Simulation summary

## hexagonal ZrSiC2 (P63mc, No. 186)
PBEsol results
remark: doubtful
mean high-frequency relative permittivity: 14.60
direction-averaged n(0): 3.820